Calculated properties

Tl₂Au₂ThTe₄ (C2/m, No. 12) | r²SCAN+rVV10 | formation energy per atom -0.6 eV per atom
NaAg₂HfF₈ (P2/m, No. 10) | r²SCAN+rVV10 | formation energy per atom -2.7 eV per atom
C₁₂H₁₁Br₂CuN₃ (P2₁, No. 4) | r²SCAN+rVV10 | formation energy per atom 0.0 eV per atom
Ta₄W (I4/m, No. 87) | r²SCAN | formation energy per atom -0.1 eV per atom